DFT results

We ran r2SCAN on ZnHgSe₂ [Pna2₁, No. 33] and found that its cell volume per atom is 26 Å³ per atom.
We ran PBEsol on Ga₂Ag₂SeSTe₂ [C2, No. 5] and found that its formation energy from the elements is -0.3 eV atom⁻¹.